DFT results

Ba3 O8 Sr1 (Cmmm), element: O
functional: r2SCAN-L
mean shielding of ¹⁷O: -43 ppm
spread of ¹⁷O's shielding between its sites: 44 ppm